Simulation summary

With r2SCAN, we obtain for triclinic V4NbPa3ThSi3O28 (P1, triclinic) a bulk modulus K of 68 GPa.
With RPBE, we obtain for tetragonal tantalum phosphide (I41md, tetragonal) a RPBE-calculated nitrogen adsorption energy ΔE_N* of -1.09 eV.
With r2SCAN, we obtain for monoclinic Sn5Cu3Ni2Hf2Sc3 (C2, monoclinic) a formation energy per atom of -0.6 eV/atom.
With HSE06, we obtain for orthorhombic TlO2H (Pmn21, orthorhombic) a calculated energy gap of 1.2 eV.
With r2SCAN, we obtain for NaHfTi2N4 (R-3m) a bulk modulus K of 166 GPa.
With r2SCAN, we obtain for BiV2O4 (Cc) a V/N of 15 Å^3/atom.
Calculations on monoclinic Ag3TlF6 (P21/c, monoclinic) with r2SCAN+rVV10 yield a formation energy per atom of -1.5 eV/atom.
Calculations on Fe6GaSb3 (P4/mmm) with r2SCAN yield a formation energy per atom of 0.1 eV/atom.